DFT results

Compound, Space group, Theory, Result
rhombohedral Nb3ScMg4N8, R-3m, r2SCAN, unscreened plasma energy of free electrons 3.82 eV; least unscreened plasma energy over polarisations 2.71 eV; lowest plasmon 1.57 eV; width of clear window above plasmon 0.84 eV; sunlight absorbed by an opaque piece 63 %; daylight through a 10 nm film 82 %
monoclinic BiCoLa4, C2/m, r2SCAN, unscreened plasma energy of free electrons 2.21 eV; least unscreened plasma energy over polarisations 1.54 eV; lowest plasmon 10.79 eV; plasmonic quality −ε1/ε2 at 633 nm 0.05; sunlight absorbed by an opaque piece 44 %; daylight through a 10 nm film 27 %
tetragonal Al4Cu9Ca, I4/mcm, r2SCAN, unscreened plasma energy of free electrons 4.54 eV; least unscreened plasma energy over polarisations 4.20 eV; lowest plasmon 13.37 eV; plasmonic quality −ε1/ε2 at 633 nm 0.99; sunlight absorbed by an opaque piece 26 %; daylight through a 10 nm film 34 %
cubic AgCuMgY, F-43m, r2SCAN, unscreened plasma energy of free electrons 5.49 eV; lowest plasmon 11.40 eV; plasmonic quality −ε1/ε2 at 633 nm 1.5; sunlight absorbed by an opaque piece 32 %; daylight through a 10 nm film 58 %; mean interband ε2 from 800 to 2500 nm 25
ErMo6Se8, R-3, r2SCAN, unscreened plasma energy of free electrons 1.26 eV; least unscreened plasma energy over polarisations 0.83 eV; lowest plasmon 21.26 eV; sunlight absorbed by an opaque piece 60 %; daylight through a 10 nm film 26 %; width of hyperbolic range 0.00 eV
orthorhombic AuRh5Y6, Cmmm, r2SCAN, unscreened plasma energy of free electrons 4.67 eV; least unscreened plasma energy over polarisations 4.32 eV; lowest plasmon 11.28 eV; plasmonic quality −ε1/ε2 at 633 nm 0.56; sunlight absorbed by an opaque piece 39 %; daylight through a 10 nm film 46 %
NdPd2Ge2, I4/mmm, r2SCAN, unscreened plasma energy of free electrons 5.43 eV; least unscreened plasma energy over polarisations 4.65 eV; lowest plasmon 14.54 eV; plasmonic quality −ε1/ε2 at 633 nm 0.34; sunlight absorbed by an opaque piece 42 %; daylight through a 10 nm film 47 %
tetragonal InIrMg2Ba, P4/mmm, r2SCAN, unscreened plasma energy of free electrons 3.05 eV; lowest plasmon 10.23 eV; sunlight absorbed by an opaque piece 59 %; daylight through a 10 nm film 28 %; width of hyperbolic range 0.00 eV; mean interband ε2 from 800 to 2500 nm 7.2
tetragonal PtTiSr, P4/nmm, r2SCAN, unscreened plasma energy of free electrons 3.32 eV; least unscreened plasma energy over polarisations 1.39 eV; lowest plasmon 10.83 eV; sunlight absorbed by an opaque piece 54 %; daylight through a 10 nm film 36 %; width of hyperbolic range 0.00 eV
Ba2Co2Ge2C, P-1, r2SCAN, unscreened plasma energy of free electrons 2.82 eV; least unscreened plasma energy over polarisations 1.61 eV; lowest plasmon 10.83 eV; sunlight absorbed by an opaque piece 54 %; daylight through a 10 nm film 41 %; width of hyperbolic range 0.00 eV
monoclinic Ba3Ge4Si2, C2/m, r2SCAN, unscreened plasma energy of free electrons 2.53 eV; least unscreened plasma energy over polarisations 1.95 eV; lowest plasmon 11.57 eV; sunlight absorbed by an opaque piece 60 %; daylight through a 10 nm film 31 %; width of hyperbolic range 0.00 eV
tetragonal Rh2Hf2Y, I4/mmm, r2SCAN, unscreened plasma energy of free electrons 3.26 eV; least unscreened plasma energy over polarisations 3.18 eV; lowest plasmon 12.95 eV; sunlight absorbed by an opaque piece 47 %; daylight through a 10 nm film 29 %; width of hyperbolic range 0.00 eV
orthorhombic Rh2Ca3Sb3, Cmcm, r2SCAN, unscreened plasma energy of free electrons 3.03 eV; least unscreened plasma energy over polarisations 2.33 eV; lowest plasmon 14.27 eV; sunlight absorbed by an opaque piece 54 %; daylight through a 10 nm film 37 %; width of hyperbolic range 0.00 eV
monoclinic Sn2Zn4Ca3, C2/m, r2SCAN, unscreened plasma energy of free electrons 3.51 eV; least unscreened plasma energy over polarisations 2.72 eV; lowest plasmon 12.44 eV; plasmonic quality −ε1/ε2 at 633 nm 0.22; sunlight absorbed by an opaque piece 41 %; daylight through a 10 nm film 23 %
tetragonal PdSr4, I4/mmm, r2SCAN+rVV10, unscreened plasma energy of free electrons 2.45 eV; least unscreened plasma energy over polarisations 2.29 eV; lowest plasmon 4.62 eV; width of clear window above plasmon 0.00 eV; plasmonic quality −ε1/ε2 at 633 nm 1.2; sunlight absorbed by an opaque piece 35 %
cubic Co3MnC, Pm-3m, r2SCAN, unscreened plasma energy of free electrons 3.50 eV; lowest plasmon 12.60 eV; sunlight absorbed by an opaque piece 47 %; daylight through a 10 nm film 20 %; mean interband ε2 from 800 to 2500 nm 24